Calculated properties

crystal; symmetry; case; theory; remark; surface energy [J/m2]
orthorhombic Ti2TaSiB2; Cmcm; (113) slab; DFT (r2SCAN); -; 2.52
hexagonal Sc2PbB3; P-6m2; (0001) slab; r²SCAN+rVV10; -; 0.58
hexagonal TbY3Au2As4; P63/mmc; (10-13) slab; DFT (r2SCAN); -; 1.14
monoclinic Tm2Rh3Ge5; C2/c; (20-1) slab; DFT (r2SCAN); -; 1.07
trigonal AlNbTe2; P-3m1; (10-12) slab; DFT (PBEsol); perhaps lowered by a distortion; 0.30
orthorhombic Tb2Ni2Zn; Immm; (013) slab, nonmagnetic calculation; DFT (r2SCAN); -; 1.34
monoclinic pentacopper silicide; C2/m; (001) slab; DFT (r2SCAN); -; 0.95
triclinic RbTiO3; P-1; (001) slab; DFT (r2SCAN); -; 0.29
trigonal Hf3TaWSi3N; P-31m; (10-12) slab; DFT (r2SCAN); -; 2.46
triclinic K16B8O21; P1; (010) slab; DFT (r2SCAN); -; 0.42
triclinic Sr2La2Mg2TaSbO12; P1; (-111) slab; DFT (r2SCAN); -; 1.47
trigonal Na2RhF6; P-31m; (20-21) slab; DFT (r2SCAN); perhaps lowered by a distortion; 0.31